First-principles data

## Co (Fm3̄m, cubic), adsorbed Cl* on the (111) facet, non-reconstructed (332) vicinal, 11.3 Å terraces separated by close-packed type-B steps with triangular microfacets, Cl at the step in 2-fold coordination with edge Co, Cl–Cl spacing 7.3 Å along the step
RPBE on rescaled PBEsol geometries results
magnetic moment of Cl: 0.1 μB